Computed values

SrCu2GeSe4 [Ama2, No. 40] by DFT-r2SCAN → volume 23.9 Å3/atom